Calculated properties

[GGA-PBEsol] LiLaAg15Ga8Al7Se32 (#3), compare: mixture: band gap in PBEsol = 0.74 eV
[r²SCAN] OsIrSiP7(-121) surface (#1): surface energy = 1.40 J/m²